Crystal, System, Functional, Result
monocation [CuF₂(H₂O)₄]⁺ in water solution, "octahedral, triplet", B3LYP-D4/C-PCM with no outer waters, length of the O–H bond to the most positive H atom 0.976 angstrom; vibrational ZPE 275.8 kJ mol⁻¹; Cu coordination number 6
monocation [BaBr(H₂O)₇]⁺ in water solution, "distorted dodecahedral, singlet", B3LYP-D4/C-PCM with no outer waters, length of the O–H bond to the most positive H atom 0.970 angstrom; vibrational ZPE 424.4 kJ mol⁻¹; Ba coordination number 8
aqueous [TeO(C3H2O4)(OH)4]²⁻, "octahedral, singlet, ligand bound by 1 carboxyl O; ligand, in any protonation state: malonate", B3LYP-D4/C-PCM with no outer waters, length of the O–H bond to the most positive H atom 0.975 angstrom; vibrational ZPE 291.0 kJ mol⁻¹; Te coordination number 6
aqueous [TiF4(OH)(H2O)]²⁻, "octahedral, doublet", B3LYP-D4/C-PCM with no outer waters, length of the O–H bond to the most positive H atom 0.970 angstrom; vibrational ZPE 112.4 kJ mol⁻¹; Ti coordination number 6
[Ru(CH₂N₅)(OH)(H₂O)₄] (solvent: water), "octahedral, singlet, ligand bound by 1 ring N; ligand, in any protonation state: 5-aminotetrazolate", B3LYP-D4/C-PCM with no outer waters, length of the O–H bond to the most positive H atom 0.971 angstrom; vibrational ZPE 437.4 kJ mol⁻¹; Ru coordination number 6
monocation [Ca(C₄H₅O₆)(H₂O)₇]⁺ in water solution, "square antiprismatic, singlet, ligand bound by 1 carboxyl O, protonated at alcohol O ×2 and carboxyl O; ligand, in any protonation state: L-tartrate", B3LYP-D4/C-PCM with no outer waters, length of the O–H bond to the most positive H atom 0.977 angstrom; vibrational ZPE 712.3 kJ mol⁻¹; Ca coordination number 8